Q: What does r2SCAN meta-GGA give for Y2Cu2O5 (Pnma) (at 300 K)?
A: The wavenumber below which vibrational modes carry 50% of the heat current is 48 1/cm and the wavenumber below which vibrational modes carry 90% of the heat current is 122 1/cm.

Task: estimate the r2SCAN meta-GGA result for xenotime terbium(III) phosphate (T = 300 K).
Answer: wavenumber below which vibrational modes carry 50% of the heat current 72 1/cm and wavenumber below which vibrational modes carry 90% of the heat current 159 1/cm